compound & symmetry & method & net magnetic moment μ [μB/atom] \\
\hline
Ba$_{2}$CdSb$_{2}$ & #72 & r²SCAN & 0.00 \\
CsAgSb & Cmcm & r²SCAN & 0.00 \\